Simulation summary

Compound; Space group; Case; Method; Remark; Net magnetic moment [μB/atom]
YCu; -; (110) film, about 7 Å thick, with Zr for the outermost Y; LDA; -; 0.00
ScLaBiFeO6; No. 146; -; HSE06; not the ground state; 0.50